Calculated properties

Hf2N2O3Zr in Amm2 | MACE-MPA-0+D3(BJ) (machine-learned potential) | volume per atom: 14 Å³/atom
chalcopyrite MgP2Si in I-42d, Au atom occupying a Mg lattice site, 1 in 16 | LDA (remark: doubtful: the moment doesn't fit the electron count, so bands are partly filled on this k-mesh) | cell spin magnetic moment: 0.747 μ_B | maximum local spin moment: 0.124 μ_B
YAuCuIn in F-43m, (110) surface, 9.5 Å film | HSE06 | mean density of states in a window of roughly ±0.2 eV centred on EF: 0.464 states/eV per atom
CaCuAu3Al8 in C2/m | r2SCAN | mean density of states in a window of roughly ±0.4 eV centred on EF: 0.235 states/eV per atom
CuRh8 (110) in I4/mmm, 11.3 Å film | BEEF-vdW | calculated energy gap: 0.0 eV
Zr8Pd5Pt3Sn2Ge2Si4 in Cm | PET-MAD-S 1.6 (machine-learned potential) | highest Gamma-point phonon wavenumber of the calculated cell: 300.7 1/cm | excess enthalpy over a mechanical mixture of Pm Zr4Pt4SnGeSi2 and Pm Zr4Pd4SnGeSi2: 4.290 meV atom⁻¹
AlLiSe2 (010) in Pna21, 16.5 Å film | PBEsol | ionization potential: 6.2 eV
Al2InN3 in Pmn21 | HSE06 | volume per atom: 12 Å³/atom